Simulation summary

LAK on r2SCAN geometries run on amorphous In-Ga-Zn oxide (In:Ga:Zn = 10:1:1), O atom (bonded to 3 In and 1 Zn; 3.15 Å from the defect) at interstitial H (charge +1; as a hydroxyl; nearest metals In at 2.7 Å, In at 2.7 Å, In at 2.9 Å, Zn at 3.1 Å and In at 3.1 Å) (remark: such values missed their lab check; a learned potential made the glass) finished: ¹⁷O quadrupolar coupling constant C_Q = 3.35 MHz
LAK on r2SCAN geometries run on amorphous Ga2O3, O atom (bonded to 3 Ga; 3.05 Å from the defect) at interstitial H (charge -1; as H on metal; nearest metals Ga at 1.6 Å, Ga at 1.8 Å, Ga at 2.8 Å, Ga at 2.9 Å and Ga at 3.0 Å) (remark: such values missed their lab check; a learned potential made the glass; usually not the lowest form at this charge) finished: ¹⁷O quadrupolar coupling constant C_Q = 5.31 MHz